DFT results

[r²SCAN+U+rVV10] MoCs2Cl6 (Fm-3m): square root of the per-axis mean-square displacement (MSD) of Cs at 298 K = 0.162 angstrom, square root of the per-axis mean-square displacement (MSD) of Mo at 298 K = 0.137 angstrom, square root of the per-axis mean-square displacement (MSD) of Cl at 298 K = 0.161 angstrom
[HSE06] CaAl2SiN4 (Pmn21): optical permittivity ε_opt = 4.29, real part of the refractive index = 2.07, birefringence = 0.018, sub-bandgap reflectance = 0.122, electronic part of the polarisability (α_el) = 11.4 Å³ per formula unit
[r²SCAN+rVV10] Sn2Mg2As3P (C2) (remark: without LO-TO splitting): top zone-centre optical mode = 344 cm⁻¹
[r²SCAN+SOC] Ga4HgP4Se (R3m), holes (remark: The undoped crystal's own electrons and holes change the coefficient by 10 μV/K or more up to 10¹⁸ per cm³ at 900 K, and the second set's often at heavier doping and lower temperature too. Those values hang on the gap, and on giving electrons and holes the same relaxation time. r2SCAN usually makes a gap too narrow. HSE06 gives these bands a gap of 1.53 eV): maximum S²σ/τ at room temperature for abs(S) ≥ 100 μV/K = 2.5 ×10¹⁰ W/(m K² s), maximum S²σ/τ at 600 K for abs(S) ≥ 100 μV/K = 9.5 ×10¹⁰ W/(m K² s)
[r²SCAN] ordered Mg0.5Zn0.5S (Pmc2_1): avg. on-site spring constant k of Mg = 117 N/m, avg. on-site spring constant k of Zn = 105 N/m, avg. on-site spring constant k of S = 140 N/m
[r²SCAN+SOC] C18H15AgN4O4 (P-1), free carriers (electrons) (remark: The electrons are so heavy that they may hop rather than move in bands, which the calculation assumes): max. power factor/τ (T = 300 K) = 4.9 ×10¹⁰ W/(m K² s), max. power factor/τ (T = 600 K) = 4.2 ×10¹⁰ W/(m K² s), max. power factor/τ (T = 900 K) = 4.8 ×10¹⁰ W/(m K² s)
[r²SCAN] Cd2OS (Cm), temperature: 300 K: lattice thermal conductivity (κ_l) along [100] = 3.6 W/m·K, b-direction phonon thermal conductivity k_ph = 4.9 W/m·K, lattice thermal conductivity along the c axis = 3.8 W/m·K
[r²SCAN+U] InFe2BiO6 (R3), temperature: 600 K: frequency at 50% cumulative lattice thermal conductivity for 100 nm grains = 55 cm⁻¹, frequency at 90% cumulative lattice thermal conductivity for 100 nm grains = 223 cm⁻¹